La2ScNi9 in R-3m was studied in r²SCAN, where its number of electrons in occupied 3d states per Ni atom equals 8.8 and its centroid of the occupied Ni 3d PDOS (EF = 0) equals -2.03 eV.
La5Ni2Si in I4/mcm was studied in r²SCAN, where its number of electrons in occupied 3p states per Si atom equals 3.0 and its centroid of the occupied Si 3p PDOS (EF = 0) equals -1.84 eV.
ZnMnAl4Se8 in C2 was studied in r²SCAN, where its number of electrons in occupied 3d states per Zn atom equals 10, its centroid of the occupied Zn 3d PDOS (E_VBM = 0) equals -6.32 eV, its number of electrons in occupied 3d states per Mn atom equals 5.3, its centroid of the occupied Mn 3d PDOS (E_VBM = 0) equals -2.41 eV, its number of electrons in occupied 3p states per Al atom equals 1.7 and its number of electrons in occupied 4p states per Se atom equals 4.7.
Y6SbP2Te3 in C2/m was studied in r2SCAN+rVV10, where its number of electrons in occupied 4d states per Y atom equals 2.1, its number of electrons in occupied 5s states per Sb atom equals 1.5, its centroid of the occupied Sb 5s PDOS (EF = 0) equals -9.85 eV, its number of electrons in occupied 5p states per Sb atom equals 3.9, its centroid of the occupied Sb 5p PDOS (EF = 0) equals -2.87 eV and its number of electrons in occupied 3p states per P atom equals 4.0.
Sr4MgAg3 in Pmm2 was studied in r²SCAN, where its number of electrons in occupied 4d states per Ag atom equals 9.9 and its centroid of the occupied Ag 4d PDOS (EF = 0) equals -4.98 eV.
NiPd9Pt2 in P4/mmm was studied in r²SCAN, where its number of electrons in occupied 3d states per Ni atom equals 8.6, its centroid of the occupied Ni 3d PDOS (EF = 0) equals -2.05 eV, its number of electrons in occupied 4d states per Pd atom equals 9.3, its centroid of the occupied Pd 4d PDOS (EF = 0) equals -2.75 eV, its number of electrons in occupied 5d states per Pt atom equals 9.0 and its centroid of the occupied Pt 5d PDOS (EF = 0) equals -2.94 eV.
Pd2PtSn2 in Cmc21 was studied in r²SCAN, where its number of electrons in occupied 5p states per Sn atom equals 2.6 and its centroid of the occupied Sn 5p PDOS (EF = 0) equals -3.97 eV.
K2EuMgSb2 in Pmc21 was studied in r2SCAN+rVV10, where its number of electrons in occupied 3p states per K atom equals 6.0, its centroid of the occupied K 3p PDOS (E_VBM = 0) equals -15.90 eV, its number of electrons in occupied 5d states per Eu atom equals 1.5, its number of electrons in occupied 4f states per Eu atom equals 7.0, its centroid of the occupied Eu 4f PDOS (E_VBM = 0) equals -0.19 eV and its number of electrons in occupied 5s states per Sb atom equals 1.6.
CsTiBr3 in C2/m was studied in r2SCAN+U+rVV10, where its number of electrons in occupied 5p states per Cs atom equals 6.0, its centroid of the occupied Cs 5p PDOS (E_VBM = 0) equals -8.84 eV, its number of electrons in occupied 3d states per Ti atom equals 2.7, its centroid of the occupied Ti 3d PDOS (E_VBM = 0) equals -1.40 eV, its number of electrons in occupied 4p states per Br atom equals 5.6 and its centroid of the occupied Br 4p PDOS (E_VBM = 0) equals -3.66 eV.
Within r²SCAN, Zr4MnPd3 in P4/mmm is found to have a number of electrons in occupied 4d states per Zr atom of 3.0, a centroid of the occupied Zr 4d PDOS (EF = 0) of -2.23 eV, a number of electrons in occupied 3d states per Mn atom of 5.6, a centroid of the occupied Mn 3d PDOS (EF = 0) of -2.59 eV, a number of electrons in occupied 4d states per Pd atom of 9.2 and a centroid of the occupied Pd 4d PDOS (EF = 0) of -3.82 eV.
Within r²SCAN, cubic boracite Mg3B7O13Cl is found to have a number of electrons in occupied 2p states per B atom of 1.1, a centroid of the occupied B 2p PDOS (E_VBM = 0) of -5.34 eV, a number of electrons in occupied 2p states per O atom of 5.0, a centroid of the occupied O 2p PDOS (E_VBM = 0) of -3.11 eV, a number of electrons in occupied 3p states per Cl atom of 5.8 and a centroid of the occupied Cl 3p PDOS (E_VBM = 0) of -1.09 eV.
BaCaGa4 in Immm was studied in r²SCAN, where its number of electrons in occupied 5p states per Ba atom equals 5.9, its centroid of the occupied Ba 5p PDOS (EF = 0) equals -13.36 eV, its number of electrons in occupied 4s states per Ga atom equals 1.1, its centroid of the occupied Ga 4s PDOS (EF = 0) equals -6.37 eV, its number of electrons in occupied 4p states per Ga atom equals 2.6 and its centroid of the occupied Ga 4p PDOS (EF = 0) equals -2.17 eV.
Within r2SCAN+rVV10, Sn7F16 in C2/c is found to have a number of electrons in occupied 5s states per Sn atom of 1.6, a centroid of the occupied Sn 5s PDOS (E_VBM = 0) of -3.30 eV, a number of electrons in occupied 5p states per Sn atom of 0.8, a centroid of the occupied Sn 5p PDOS (E_VBM = 0) of -3.75 eV, a number of electrons in occupied 2p states per F atom of 5.6 and a centroid of the occupied F 2p PDOS (E_VBM = 0) of -4.15 eV.
Within r²SCAN, Zn3SnF8 in Cm is found to have a number of electrons in occupied 3d states per Zn atom of 10, a centroid of the occupied Zn 3d PDOS (E_VBM = 0) of -3.92 eV, a number of electrons in occupied 5s states per Sn atom of 1.7, a centroid of the occupied Sn 5s PDOS (E_VBM = 0) of -2.81 eV, a number of electrons in occupied 5p states per Sn atom of 0.8 and a centroid of the occupied Sn 5p PDOS (E_VBM = 0) of -3.26 eV.
Within r²SCAN, LaInWO6 in P-31c is found to have a number of electrons in occupied 5d states per La atom of 1.0, a centroid of the occupied La 5d PDOS (E_VBM = 0) of -2.53 eV, a number of electrons in occupied 4f states per La atom of 0.2, a centroid of the occupied La 4f PDOS (E_VBM = 0) of -1.45 eV, a number of electrons in occupied 5s states per In atom of 0.5 and a centroid of the occupied In 5s PDOS (E_VBM = 0) of -4.59 eV.
Lu2Au2In in P4/mbm was studied in r²SCAN, where its number of electrons in occupied 5d states per Lu atom equals 2.2, its centroid of the occupied Lu 5d PDOS (EF = 0) equals -2.94 eV, its number of electrons in occupied 4f states per Lu atom equals 14, its centroid of the occupied Lu 4f PDOS (EF = 0) equals -5.29 eV, its number of electrons in occupied 5d states per Au atom equals 9.5 and its centroid of the occupied Au 5d PDOS (EF = 0) equals -5.35 eV.
Within r²SCAN, BaAu6Al in R-3m is found to have a number of electrons in occupied 5p states per Ba atom of 6.0, a centroid of the occupied Ba 5p PDOS (EF = 0) of -13.63 eV, a number of electrons in occupied 5d states per Au atom of 9.8, a centroid of the occupied Au 5d PDOS (EF = 0) of -4.34 eV, a number of electrons in occupied 3p states per Al atom of 2.4 and a centroid of the occupied Al 3p PDOS (EF = 0) of -3.92 eV.
Tl3Bi2CrTe6 in C2/m was studied in r2SCAN+rVV10, where its number of electrons in occupied 3d states per Cr atom equals 4.8, its centroid of the occupied Cr 3d PDOS (EF = 0) equals -2.52 eV, its number of electrons in occupied 5s states per Te atom equals 1.8, its centroid of the occupied Te 5s PDOS (EF = 0) equals -11.21 eV, its number of electrons in occupied 5p states per Te atom equals 4.4 and its centroid of the occupied Te 5p PDOS (EF = 0) equals -2.70 eV.
Au2ZnGa in P4/mmm was studied in r²SCAN, where its number of electrons in occupied 4p states per Ga atom equals 2.4 and its centroid of the occupied Ga 4p PDOS (EF = 0) equals -4.42 eV.
Pd12PtCu3 in P4/mmm was studied in r²SCAN, where its number of electrons in occupied 4d states per Pd atom equals 9.3, its centroid of the occupied Pd 4d PDOS (EF = 0) equals -2.66 eV, its number of electrons in occupied 5d states per Pt atom equals 9.0, its centroid of the occupied Pt 5d PDOS (EF = 0) equals -2.96 eV, its number of electrons in occupied 3d states per Cu atom equals 9.8 and its centroid of the occupied Cu 3d PDOS (EF = 0) equals -2.01 eV.
MnPdAs in Pnma was studied in r²SCAN, where its number of electrons in occupied 4p states per As atom equals 4.0 and its centroid of the occupied As 4p PDOS (EF = 0) equals -4.44 eV.
Rb2ThCl6 in P21/c was studied in r2SCAN+rVV10, where its number of electrons in occupied 4p states per Rb atom equals 6.0, its centroid of the occupied Rb 4p PDOS (E_VBM = 0) equals -8.11 eV, its number of electrons in occupied 6d states per Th atom equals 2.1, its number of electrons in occupied 5f states per Th atom equals 0.6, its centroid of the occupied Th 5f PDOS (E_VBM = 0) equals -0.51 eV and its number of electrons in occupied 3p states per Cl atom equals 5.5.
Within r²SCAN, Mg10Ag3Au3 in P-62m is found to have a number of electrons in occupied 4d states per Ag atom of 9.9, a centroid of the occupied Ag 4d PDOS (EF = 0) of -5.47 eV, a number of electrons in occupied 5d states per Au atom of 9.8 and a centroid of the occupied Au 5d PDOS (EF = 0) of -5.08 eV.
La5ZnGa4 in P4/mmm was studied in r²SCAN, where its number of electrons in occupied 4s states per Ga atom equals 1.2, its centroid of the occupied Ga 4s PDOS (EF = 0) equals -5.84 eV, its number of electrons in occupied 4p states per Ga atom equals 1.9 and its centroid of the occupied Ga 4p PDOS (EF = 0) equals -1.37 eV.